DFT results

With rev-vdW-DF2, we obtain for the surface step NbF5* + Si* → NbF4* + SiF* on the Si-terminated NbSi2(10-12) surface carrying 13.7 preadsorbed Si per nm² (1.53 nm² cell) (remark: the layer has a lower arrangement that the search missed; the surface itself rearranges) a Nb-F distance in the transition state (breaking bond) of 2.02 Å, a F-Si distance in the transition state (forming bond) of 2.19 Å, a magnitude of the transition state's imaginary frequency (rigid slab) of 97 cm-1, a net Bader charge on the adsorbate in the transition state of 0.01 e and a zero-point correction to the forward barrier of -0.03 eV.